formula  symmetry  observed  method  result
Y3ScSi2C  Immm  -  r²SCAN  ⟨V$_{Bader}$⟩(Y) 16.5 Å^3; ⟨V$_{Bader}$⟩(Sc) 11.2 Å^3; ⟨V$_{Bader}$⟩(Si) 38.6 Å^3; ⟨V$_{Bader}$⟩(C) 16.7 Å^3
monoclinic C$_4$H$_8$K$_2$N$_4$NiO$_{10}$  P2$_1$/c, #14  -  r2SCAN+U+rVV10  band gap pressure coefficient 2.8 meV/GPa; calculated V(dE_g/dV) -0.08 eV; calculated slope of the minimum direct gap vs. ln(V/V$_0$) -0.18 eV; hydrostatic bulk modulus 27.0 GPa
LaMg2Pd2Ga2  R-3m  -  r²SCAN  interband imaginary permittivity ε″ at 0.5 eV 104; interband imaginary permittivity ε″ at 0.75 eV 47; interband imaginary permittivity ε″ at 1 eV 30; interband imaginary permittivity ε″ at 1.25 eV 16; interband imaginary permittivity ε″ at 1.5 eV 9.3; interband imaginary permittivity ε″ at 2 eV 7.5
trigonal Br$_6$KSnY  P$\bar{3}$1c, #163  -  HSE06  calculated direct band gap 4.45 eV; calculated band gap including spin-orbit coupling 4.22 eV; calculated min. direct gap (incl. SOC) 4.22 eV
orthorhombic BrLaTe  Pnma, #62  -  r2SCAN+rVV10  electron effective mass m* 0.56 m₀
orthorhombic La$_2$Te$_3$  Pnma, #62  La2Te3 (I-43d): band gap = 1.4 eV  HSE06  calculated electronic band gap 0.55 eV
ErNiGe2  Cmcm  -  r²SCAN  real relative permittivity (n² − k²) at 633 nm 2.5; imaginary relative permittivity (2nk) at 633 nm 16
Rb3Ru2Cl9  P63/mmc  -  r2SCAN+rVV10 shifted to the HSE06 gap  long-wavelength refractive index 2.02; ε$_{inf}$ 4.09; refractive index at a wavelength of 589 nm 1.80; optical anisotropy Δn in the long-wavelength limit 0.266; birefringence at 589 nm 0.219; threshold energy for direct absorption of 1 per micrometer 1.84 eV